compound  system  method  remark  NQCC C_Q for ¹⁷O [MHz]
non-crystalline InGaZnO₄ formed by cooling at 270 kelvin per picosecond  O atom (bonded to 2 In and 1 Ga; 2.42 Å from the defect) at interstitial H (charge -1; as H on metal; nearest metals In at 1.9 Å, In at 1.9 Å, Zn at 2.9 Å, Ga at 3.1 Å and Zn at 3.7 Å)  HSE06 on r2SCAN geometries  such values missed their lab check; a learned potential made the glass; usually not the lowest form at this charge  4.98